DFT results

| formula | space group | case | method | net atomic charge of Br from Bader analysis, defect charge state +1 [e] | net atomic charge of Br from Bader analysis, defect charge state -1 [e] |
|---|---|---|---|---|---|
| As₂Se₃ | C2/m | Br atom occupying a Se lattice site, 4i Wyckoff site, 3 As neighbours, mean distance 2.62 Å | r2SCAN+rVV10 | -0.47 | -0.45 |